Computed values

(10-11)-oriented hexagonal Ta2N surface (space group P-31m, no. 162), slab thickness = 6.7 Å; r2SCAN; DOS within ~0.2 eV of EF: 0.614 states/eV per atom